Simulation summary

We ran BEEF-vdW on MnBa2O4 (I4/mmm) (remark: doubtful: it includes the strain energy of another functional's geometry) and found that its formation energy is -2.46 eV/atom. When Sc3As2Se (C2/c) is calculated with LDA (remark: doubtful: it includes the strain energy of another functional's geometry), the formation energy is -1.64 eV/atom.